Computed values

crystal	space group	system	theory	remark	result	observed
Pd3Cu5	Cmmm	+2.4% uniaxial strain along [001]	r²SCAN	-	lowest optical-branch frequency at the BZ center (negative for an imaginary mode) 65.00 cm⁻¹	-
trigonal Bi2LaLi3	P-3m1	-	LC-ωPBE	-	lowest optical-branch frequency at the BZ center (negative for an imaginary mode) 68.87 cm⁻¹	-
cubic GaRu3	Fm-3m	fixed Fe3Ga cell	SevenNet-l3i5 (machine-learned potential)	-	lowest optical-branch frequency at the BZ center (negative for an imaginary mode) 174.7 cm⁻¹	-
monoclinic CoGe2I6	C2/m	-	rVV10	-	lowest optical-branch frequency at the BZ center (negative for an imaginary mode) 29.83 cm⁻¹	-
rhombohedral Co2Ge2Ni	R3m	pressurized to 12 GPa	MACE-MPA-0 (machine-learned potential)	-	lowest optical-branch frequency at the BZ center (negative for an imaginary mode) 151.6 cm⁻¹	-
rhombohedral C2CsS6Sc	R-3	-	GGA-PBEsol	-	lowest optical-branch frequency at the BZ center (negative for an imaginary mode) -44.50 cm⁻¹	-
orthorhombic perovskite barium titanate	-	shear strain of +1.5% between the [010] and [001] directions	r²SCAN	-	lowest optical-branch frequency at the BZ center (negative for an imaginary mode) -72.47 cm⁻¹; average high-frequency dielectric constant 5.299; directionally averaged long-wavelength refractive index 2.302	unstrained BaTiO3 (P4mm): electronic permittivity = 5.4; unstrained BaTiO3 (orthorhombic, Amm2): refractive index = 2.395 (at 589 nm, least principal value)
tetragonal LaMg2Zn2	I4/mmm	(110) biaxial strain, ε∥ = -3%, ε⊥ = 0	SevenNet-l3i5 (machine-learned potential)	-	lowest optical-branch frequency at the BZ center (negative for an imaginary mode) 64.27 cm⁻¹	-
triclinic AtS	P-1	-	rVV10	-	lowest optical-branch frequency at the BZ center (negative for an imaginary mode) 45.36 cm⁻¹	-
Li3TaSe3S	Cm	-	PET-OMAD-S (machine-learned potential)	-	lowest optical-branch frequency at the BZ center (negative for an imaginary mode) 45.34 cm⁻¹	-
cubic HfK2O6Te	Fm-3m	uniaxial [001] strain of +1.2%	GGA-PBEsol	-	lowest optical-branch frequency at the BZ center (negative for an imaginary mode) 121.4 cm⁻¹; average high-frequency dielectric constant 4.262; directionally averaged long-wavelength refractive index 2.065; refractive index difference ne − no 0.006	-
tetragonal BiO2Y2	I4/mmm	-	LDA	-	lowest optical-branch frequency at the BZ center (negative for an imaginary mode) 64.12 cm⁻¹	-
orthorhombic RuV5	Cmmm	-	GGA-PBEsol	-	lowest optical-branch frequency at the BZ center (negative for an imaginary mode) 214.2 cm⁻¹	-
orthorhombic tantalum digermanide	Fddd	-	PET-OMAD-S (machine-learned potential)	-	lowest optical-branch frequency at the BZ center (negative for an imaginary mode) 104.9 cm⁻¹	-
trigonal Ga2InSb2	P-3m1	-	GGA-PBEsol	-	lowest optical-branch frequency at the BZ center (negative for an imaginary mode) 57.13 cm⁻¹; basal-plane resistivity due to electron-phonon scattering at 300 K 32.00 μΩ-cm; c-axis ρe-ph at 300 K 41.68 μΩ-cm; λep 0.782; electron MFP at 300 K 5.191 nm	-
tetragonal sodium niobate	P4mm	-	AM05	doubtful	lowest optical-branch frequency at the BZ center (negative for an imaginary mode) -56.02 cm⁻¹	-
triclinic ClI5In2KY	P1	-	HSE	-	lowest optical-branch frequency at the BZ center (negative for an imaginary mode) 25.55 cm⁻¹	-
In2HfN2	R-3m	-	r²SCAN+D3(BJ)	-	lowest optical-branch frequency at the BZ center (negative for an imaginary mode) 20.75 cm⁻¹	-
TaVTi4Ga2	I4/mmm	-2% biaxial strain in the (001) plane	SevenNet-l3i5 (machine-learned potential)	doubtful: it relaxed to a cell whose proportions differ from the given one's by over 8%	lowest optical-branch frequency at the BZ center (negative for an imaginary mode) -32.36 cm⁻¹	-
trigonal Rh9Sb2Ti	P-3m1	fixed TiV2Rh9 cell	GGA-PBEsol	-	lowest optical-branch frequency at the BZ center (negative for an imaginary mode) 99.45 cm⁻¹	-
monoclinic CCa2Fe2Ge2	C2/m	-	r²SCAN	-	lowest optical-branch frequency at the BZ center (negative for an imaginary mode) 124.4 cm⁻¹	-
monoclinic GeRb2SeTe	P2_1/m	-	GGA-PBEsol	-	lowest optical-branch frequency at the BZ center (negative for an imaginary mode) 28.88 cm⁻¹	-
orthorhombic magnesium germanium phosphide	Pna2_1	-	GGA-PBEsol	-	lowest optical-branch frequency at the BZ center (negative for an imaginary mode) 72.08 cm⁻¹; average high-frequency dielectric constant 9.575; directionally averaged long-wavelength refractive index 3.094	-
tetragonal ordered Mg0.75Zn0.25S	I-42m	-	GGA-PBEsol	-	lowest optical-branch frequency at the BZ center (negative for an imaginary mode) 106.6 cm⁻¹; average high-frequency dielectric constant 4.559; directionally averaged long-wavelength refractive index 2.135; refractive index difference ne − no 0.001	-